crystal & method & remark & result \\
\hline
InGaAs (In content 56.25%)–AlAsSb (Sb content 43.75%) heterointerface grown on InP(001) & HSE06 + spin-orbit coupling & - & electron barrier from the first layer into the second 0.845 eV; hole barrier from the first layer into the second 0.106 eV; calculated first layer's gap 0.601 eV; calculated second layer's gap 1.55 eV \\
In$_{0.1875}$Ga$_{0.8125}$As$_{0.25}$Sb$_{0.75}$–In$_{0.6875}$Al$_{0.3125}$As$_{0.1875}$Sb$_{0.8125}$ heterointerface grown on GaSb(001) & HSE06 + spin-orbit coupling & - & electron barrier from the first layer into the second 0.292 eV; hole barrier from the first layer into the second -0.0177 eV; calculated first layer's gap 0.313 eV; calculated second layer's gap 0.587 eV \\
InAlP (In content 43.75%)–InAlP (In content 25%) heterointerface grown on In$_{0.25}$Ga$_{0.75}$As(001) & HSE06 + spin-orbit coupling & - & electron barrier from the first layer into the second -0.134 eV; hole barrier from the first layer into the second 0.00189 eV; calculated first layer's gap 1.97 eV; calculated second layer's gap 1.84 eV \\
InGaAs (In content 50%)–In$_{0.1875}$Al$_{0.0625}$Ga$_{0.75}$As$_{0.75}$Sb$_{0.25}$ heterointerface grown on InP(001) & HSE06 + spin-orbit coupling & - & electron barrier from the first layer into the second 0.224 eV; hole barrier from the first layer into the second -0.234 eV; calculated first layer's gap 0.652 eV; calculated second layer's gap 0.641 eV \\
MgZnO (Mg content 12.5%)–CdZnO (Cd content 25%) heterointerface grown on Cd$_{0.25}$Zn$_{0.75}$O(0001) & HSE06 + spin-orbit coupling & - & electron barrier from the first layer into the second -0.658 eV; calculated first layer's gap 2.75 eV; calculated second layer's gap 1.91 eV \\
In0.25Ga0.75N/AlN on GaN(0001) & HSE06 + spin-orbit coupling & - & electron barrier from the first layer into the second 2.02 eV; calculated first layer's gap 2.30 eV; calculated second layer's gap 5.08 eV \\
InGaN (In content 31.25%)–InAlN (In content 12.5%) heterointerface grown on ZnO(0001) & HSE06 + spin-orbit coupling & - & electron barrier from the first layer into the second 1.46 eV; calculated first layer's gap 1.98 eV; calculated second layer's gap 4.15 eV \\
InGaAs (In content 50%)–In$_{0.5}$Al$_{0.25}$Ga$_{0.25}$As heterointerface grown on InP(001) & HSE06 + spin-orbit coupling & - & electron barrier from the first layer into the second 0.227 eV; hole barrier from the first layer into the second 0.134 eV; calculated first layer's gap 0.652 eV; calculated second layer's gap 1.01 eV \\
SiGe (Ge content 6.25%)–SiGe (Ge content 59.375%) heterointerface grown on Si$_{0.75}$Ge$_{0.25}$(001) & HSE06 + spin-orbit coupling & - & electron barrier from the first layer into the second 0.321 eV; hole barrier from the first layer into the second -0.465 eV; calculated first layer's gap 0.978 eV; calculated second layer's gap 0.834 eV \\
CdSe/Hg0.3125Zn0.6875Se0.375Te0.625 on ZnTe(001) & HSE06 + spin-orbit coupling & - & electron barrier from the first layer into the second 0.314 eV; hole barrier from the first layer into the second -0.714 eV; calculated first layer's gap 1.38 eV; calculated second layer's gap 0.982 eV \\
PbZr0.25Ti0.75O3/CaSnO3 on Ba0.5Pb0.5TiO3(001) & a dielectric-dependent hybrid + spin-orbit coupling & this method failed a lab check: barrier for electrons & electron barrier from the first layer into the second 0.683 eV \\
GaAsSb (Sb content 93.75%)–Al$_{0.625}$Ga$_{0.375}$As$_{0.4375}$Sb$_{0.5625}$ heterointerface grown on In$_{0.75}$Al$_{0.25}$As(001) & HSE06 + spin-orbit coupling & - & electron barrier from the first layer into the second 0.210 eV; hole barrier from the first layer into the second 0.553 eV; calculated first layer's gap 0.635 eV; calculated second layer's gap 1.40 eV \\
β-(In$_{0.125}$Ga$_{0.875}$)$_{2}$O$_{3}$–β-Al$_{1.25}$In$_{0.25}$Ga$_{0.5}$O$_{3}$ heterointerface grown on β-Al$_{0.25}$In$_{0.25}$Ga$_{1.5}$O$_{3}$(001) & a dielectric-dependent hybrid + spin-orbit coupling & - & electron barrier from the first layer into the second 0.797 eV; calculated first layer's gap 4.78 eV; calculated second layer's gap 5.82 eV \\
Si0.09375Ge0.90625/ZnS0.375Se0.625 on GaAs(110) & HSE06 + spin-orbit coupling & this method failed a lab check: barrier for electrons & electron barrier from the first layer into the second -0.0157 eV \\
In$_{0.1875}$Ga$_{0.8125}$As$_{0.6875}$Sb$_{0.3125}$–In$_{0.1875}$Al$_{0.625}$Ga$_{0.1875}$As$_{0.6875}$Sb$_{0.3125}$ heterointerface grown on InP(001) & HSE06 + spin-orbit coupling & - & electron barrier from the first layer into the second 0.637 eV; hole barrier from the first layer into the second 0.251 eV; calculated first layer's gap 0.569 eV; calculated second layer's gap 1.46 eV \\
SiGe (Ge content 50%)–Ge heterointerface grown on Si$_{0.5}$Ge$_{0.5}$(110) & HSE06 + spin-orbit coupling & - & electron barrier from the first layer into the second 0.0922 eV; hole barrier from the first layer into the second -0.536 eV; calculated first layer's gap 0.991 eV; calculated second layer's gap 0.548 eV \\
La$_{0.5}$Bi$_{0.5}$Al$_{0.25}$Sc$_{0.75}$O$_{3}$–KTaO$_{3}$ heterointerface grown on SrTiO$_{3}$(001) & a dielectric-dependent hybrid + spin-orbit coupling & this method failed a lab check: barrier for electrons & electron barrier from the first layer into the second -0.980 eV \\
β-Al0.5In0.25Ga1.25O3/β-Al0.75In0.25GaO3 on β-Al0.75Ga1.25O3(−201) & a dielectric-dependent hybrid + spin-orbit coupling & - & electron barrier from the first layer into the second 0.254 eV; calculated first layer's gap 5.25 eV; calculated second layer's gap 5.62 eV \\
NaSbO$_{3}$–PbTiO$_{3}$ heterointerface grown on CaTiO$_{3}$(001) & a dielectric-dependent hybrid + spin-orbit coupling & this method failed a lab check: barrier for electrons & electron barrier from the first layer into the second 0.654 eV \\
SrTiO$_{3}$–SrGeO$_{3}$ heterointerface grown on LaAl$_{0.5}$Ga$_{0.5}$O$_{3}$(001) & a dielectric-dependent hybrid + spin-orbit coupling & this method failed a lab check: barrier for electrons & electron barrier from the first layer into the second -1.31 eV \\
β-(Al$_{0.125}$Ga$_{0.875}$)$_{2}$O$_{3}$–β-AlGaO$_{3}$ heterointerface grown on β-Ga$_{2}$O$_{3}$(−201) & a dielectric-dependent hybrid + spin-orbit coupling & - & electron barrier from the first layer into the second 0.660 eV; calculated first layer's gap 5.25 eV; calculated second layer's gap 6.05 eV \\
La0.5Bi0.5LuO3/KNb0.75Sb0.25O3 on Sr0.5Pb0.5Zr0.5Sn0.5O3(001) & a dielectric-dependent hybrid + spin-orbit coupling & this method failed a lab check: barrier for electrons & electron barrier from the first layer into the second -1.86 eV \\
GaSb–In$_{0.0625}$Al$_{0.9375}$As$_{0.5625}$Sb$_{0.4375}$ heterointerface grown on GaSb(001) & HSE06 + spin-orbit coupling & - & electron barrier from the first layer into the second 0.130 eV; hole barrier from the first layer into the second 0.566 eV; calculated first layer's gap 0.589 eV; calculated second layer's gap 1.28 eV \\
AlGaN (Al content 18.75%)–AlGaN (Al content 56.25%) heterointerface grown on AlN(0001) & HSE06 + spin-orbit coupling & - & electron barrier from the first layer into the second 0.467 eV; calculated first layer's gap 3.69 eV; calculated second layer's gap 4.54 eV \\